Ca5Bi3 [P6_3/mcm, hexagonal], Cd at the Bi position (Cd_Bi), 1 in 12; LDA (remark: doubtful: it includes the strain energy of another functional's geometry); substitution energy 2.03 eV
Mo3S2SeTe3 [Cm], V substituting for Mo (next to 1 S, 2 Se and 3 Te), 1 in 15; r2SCAN+rVV10; substitution energy -0.09 eV
Zr5Pb3P [P6_3/mcm, hexagonal], S at the P position (S_P), 1 in 4; MS1 (remark: doubtful: it includes the strain energy of another functional's geometry); substitution energy -0.34 eV
ScAuCuGa [F-43m, cubic], Pd at the Cu position (Pd_Cu), 1 in 8; SevenNet-l3i5 (machine-learned potential); substitution energy -1.01 eV
brownmillerite Sr2In2O5 [Ima2, orthorhombic], Ti at the In position (Ti_In) (6-fold site), 1 in 8; r2SCAN+SOC (remark: doubtful: it includes the strain energy of another functional's geometry); substitution energy -4.06 eV
YCuO3 [Pbcm, orthorhombic], S at the O position (S_O) (next to 2 Cu), 1 in 24; PBEsol; substitution energy 2.15 eV
Cu2Al2S3Se [C2, monoclinic], Zn at the Al position (Zn_Al), 1 in 8; HSE06; substitution energy 1.97 eV
Cd2P3I [C2/c, monoclinic], Te at the I position (Te_I), 1 in 6; BEEF-vdW; substitution energy 1.37 eV
ZnV2O4 [I4_1/amd, tetragonal], Ni at the vanadium position (Ni_V), 1 in 8; r2SCAN (remark: not the ground state; doubtful: the cell's symmetry or starting geometry may have kept it from a lower structure); substitution energy 2.73 eV
Ir4Rh [C2/m, monoclinic], Pd at the Rh position (Pd_Rh), 1 in 6; r2SCAN; substitution energy 0.53 eV
LiTl4F5 [I4/m, tetragonal], S at the F position (S_F) (2-fold site), 1 in 15; SevenNet-l3i5 (machine-learned potential); substitution energy 4.56 eV
Ca4PdO6 [R-3c, rhombohedral], N at the O position (N_O), 1 in 24; r2SCAN+D3(BJ)-ATM (remark: doubtful: it includes the strain energy of another functional's geometry); substitution energy 4.65 eV